First-principles data

Tl3NbP2Cl2 (space group Fmm2, #42) was studied in r2SCAN+rVV10, where its E_form equals -0.52 eV per atom.
RbKMgSnTe4 (space group I222, #23) was studied in PBE0, where its theoretical band-gap energy equals 2.47 eV.